crystal  symmetry  system  functional  remark  result
ordered In$_{0.125}$Al$_{0.875}$P$_{0.5}$As$_{0.5}$  Pm  neutral phosphorus vacancy (V$_{\mathrm{P}}$) (site 4 of 4), 32-atom supercell  PBEsol  doubtful  net spin moment of the cell 0.333 μB; largest spin moment on one atom 0.033 μB
AuKRbSb  Amm2  silicon replacing antimony (Si$_{\mathrm{Sb}}$) (10-fold site), 1/8 substitution  PBEsol  -  net spin moment of the cell 1 μB; largest spin moment on one atom 0.167 μB
WK$_{3}$O$_{3}$F$_{3}$  R3  barium replacing potassium (Ba$_{\mathrm{K}}$) (site 2 of 3), 1/12 substitution  LDA  -  net spin moment of the cell 0.994 μB; largest spin moment on one atom 0.192 μB
Sn$_{2}$Ge$_{9}$Si  P3m1  gallium replacing tin (Ga$_{\mathrm{Sn}}$) (site 1 of 2), 1/8 substitution  r2SCAN  doubtful: the moment doesn't fit the electron count, so bands are partly filled on this k-mesh  net spin moment of the cell 0.556 μB; largest spin moment on one atom 0.028 μB
2H-tungsten(IV) selenide  P6$_{3}$/mmc  ruthenium replacing tungsten (Ru$_{\mathrm{W}}$), 1/8 substitution  r²SCAN+D3(BJ)  -  net spin moment of the cell 2 μB; largest spin moment on one atom 0.841 μB
AgRuF$_{6}$  P$\bar{3}$1c  iridium replacing ruthenium (Ir$_{\mathrm{Ru}}$), 1/6 substitution  r²SCAN+rVV10  -  net spin moment of the cell 17 μB; largest spin moment on one atom 1.766 μB
CoFCl  -  neutral chlorine vacancy (V$_{\mathrm{Cl}}$) in a sheet, 36-atom supercell  PBEsol  -  net spin moment of the cell 35 μB; largest spin moment on one atom 2.493 μB
AlGa$_{2}$P$_{3}$  Cm  neutral aluminum vacancy (V$_{\mathrm{Al}}$) (site 1 of 2), 36-atom supercell  r²SCAN+D3(BJ)  doubtful: the moment doesn't fit the electron count, so bands are partly filled on this k-mesh  net spin moment of the cell 1.556 μB; largest spin moment on one atom 0.347 μB
MnFeSi  P3m1  neutral Mn-on-Fe antisite (next to 2 Mn and 6 Si), 36-atom cell  PBEsol  not the ground state; doubtful: the moment doesn't fit the electron count, so bands are partly filled on this k-mesh  net spin moment of the cell 11.84 μB; largest spin moment on one atom 2.176 μB
TiN$_{3}$Cl$_{3}$  P$\bar{1}$  neutral titanium vacancy (V$_{\mathrm{Ti}}$), 28-atom supercell  Hartree-Fock  -  net spin moment of the cell 2 μB; largest spin moment on one atom 0.439 μB
dimagnesium titanate (Mg$_{2}$TiO$_{4}$)  Pbam  bismuth replacing titanium (Bi$_{\mathrm{Ti}}$), 1/4 substitution  r²SCAN+D3(BJ)  doubtful  net spin moment of the cell 0.500 μB; largest spin moment on one atom 0.083 μB
RhNa$_{2}$F$_{6}$  P$\bar{3}$1m  neutral interstitial hydrogen atom (H$_{\mathrm{i}}$), 27-atom supercell  r2SCAN  doubtful  net spin moment of the cell 2 μB
chalcopyrite-type CuPN$_{2}$  -  palladium replacing copper (Pd$_{\mathrm{Cu}}$), 1/16 substitution  mBEEF  -  net spin moment of the cell 1 μB; largest spin moment on one atom 0.632 μB
potassium dioxodithiomolybdate (K$_{2}$MoO$_{2}$S$_{2}$)  C2/c  antimony replacing sulfur (Sb$_{\mathrm{S}}$), 1/8 substitution  PBEsol  doubtful  net spin moment of the cell 0.500 μB; largest spin moment on one atom 0.090 μB
alpha-Ga2O3  R-3c  Ni substituting for Ga, 1 in 28  r²SCAN+rVV10  -  net spin moment of the cell 3 μB; largest spin moment on one atom 2.028 μB
CdLi$_{2}$SiO$_{4}$  Pmn2$_{1}$  bismuth replacing silicon (Bi$_{\mathrm{Si}}$), 1/4 substitution  WC  -  net spin moment of the cell 0.937 μB; largest spin moment on one atom 0.142 μB
LiFeW2O8  C2/c  Ni substituting for Fe, 1 in 4  PBEsol  not the ground state; doubtful: two programs disagree under PBEsol  net spin moment of the cell 16 μB
In5AlAs2Sb4  Pm  Hf substituting for In (site 1 of 5), 1 in 10  r²SCAN+rVV10  doubtful: the moment doesn't fit the electron count, so bands are partly filled on this k-mesh  net spin moment of the cell 0.770 μB; largest spin moment on one atom 0.287 μB
TaSr$_{3}$NaO$_{6}$  R$\bar{3}$c  neutral sodium vacancy (V$_{\mathrm{Na}}$), 44-atom supercell  r2SCAN  -  net spin moment of the cell 1 μB; largest spin moment on one atom 0.137 μB
rubidium monouranate (Rb$_{2}$UO$_{4}$)  I4/mmm  neutral rubidium interstitial (Rb$_{\mathrm{i}}$), 35-atom supercell  PBEsol  -  net spin moment of the cell 1 μB; largest spin moment on one atom 0.226 μB
NbHf$_{2}$TiO$_{8}$  Cmmm  neutral oxygen vacancy (V$_{\mathrm{O}}$) (next to 2 Hf and 1 Nb), 24-atom supercell  HSE06  -  net spin moment of the cell 2 μB
TiCa$_{4}$N$_{4}$  P$\bar{1}$  bismuth replacing titanium (Bi$_{\mathrm{Ti}}$), 1/4 substitution  r²SCAN+rVV10  -  net spin moment of the cell 1 μB; largest spin moment on one atom 0.386 μB
ordered HfSn$_{0.5}$Ge$_{0.5}$O$_{4}$  C2/m  neutral hafnium vacancy (V$_{\mathrm{Hf}}$), 36-atom supercell  LAK  -  net spin moment of the cell 4 μB; largest spin moment on one atom 0.737 μB
AgBaSF  P4/nmm  arsenic replacing sulfur (As$_{\mathrm{S}}$), 1/8 substitution  LDA  doubtful  net spin moment of the cell 0.312 μB; largest spin moment on one atom 0.111 μB
rock-salt PbSe  Fm-3m  Pt substituting for Pb, 6.25% Pt  LDA  doubtful: the moment doesn't fit the electron count, so bands are partly filled on this k-mesh  net spin moment of the cell 0.514 μB; largest spin moment on one atom 0.165 μB
LiBa2Fe2N3  C2/c  C substituting for N (6-fold site), 1 in 12  HSE06  -  net spin moment of the cell 1 μB; largest spin moment on one atom 2.769 μB
Fr4IrO4  C2/m  neutral O vacancy, 36-atom cell  r²SCAN+D3(BJ)  not the ground state  net spin moment of the cell 10 μB; largest spin moment on one atom 1.347 μB
FrCdCl3  Pm-3m  neutral Fr vacancy, 40-atom cell  HSE06  doubtful  net spin moment of the cell 1 μB
A-type Y2O3  P-3m1  H substituting for O (6-fold site), 5.56% H  r²SCAN+rVV10  doubtful  net spin moment of the cell 0.000 μB; largest spin moment on one atom 0.000 μB
Li$_{4}$OBr$_{2}$  I4/mmm  zinc replacing lithium (Zn$_{\mathrm{Li}}$) (10-fold site), 1/36 substitution  r²SCAN+D3(BJ)  -  net spin moment of the cell 1 μB; largest spin moment on one atom 0.193 μB
TlKTe$_{2}$  I4/mcm  lead replacing thallium (Pb$_{\mathrm{Tl}}$), 1/8 substitution  PBEsol  doubtful  net spin moment of the cell 0.440 μB; largest spin moment on one atom 0.041 μB
Ca$_{2}$GeS$_{4}$  P2$_{1}$  nitrogen replacing sulfur (N$_{\mathrm{S}}$) (site 3 of 4), 1/16 substitution  BEEF-vdW  -  net spin moment of the cell 1 μB; largest spin moment on one atom 0.518 μB